Calculated properties

[B3LYP-D4/C-PCM with 12 explicit outer waters] [La(NO3)(OH)(H2O)6]⁺ in aqueous solution, dodecahedral, singlet, ligand bound by 1 O; ligand, in any protonation state: nitrate: mean bond length from La to the ligand's O = 2.740 Å, mean bond length from La to hydroxide = 2.458 Å, mean bond length from La to water = 2.642 Å, number of hydrogen bonds donated to the outer waters = 13, number of hydrogen bonds accepted from the outer waters = 6